First-principles data

- monoclinic AgFe2Cl8 (C2/m): r2SCAN+U+rVV10 magnetic moment 0.00 μB per atom
- monoclinic Fe2RhPt6 (C2/m): DFT-r2SCAN electrons per atom (filled shells, Fe 3d) 6.4, band centre from the Fermi level (filled shells, Fe 3d) -3.71 eV, electrons per atom (filled shells, Rh 4d) 8.2, band centre from the Fermi level (filled shells, Rh 4d) -2.40 eV, electrons per atom (filled shells, Pt 5d) 9.0, band centre from the Fermi level (filled shells, Pt 5d) -3.52 eV
- monoclinic Ho5S7 (C2/m): DFT-r2SCAN colour CIELAB (L*) 46, colour CIELAB (a*) 1, colour CIELAB (b*) -9, colour CIELAB (C*) 9
- triclinic C14H18N6 (P-1): r2SCAN+rVV10 nearest neighbours (C–H) 1.09 Å, nearest neighbours (N–N) 1.14 Å, nearest neighbours (C–N) 1.50 Å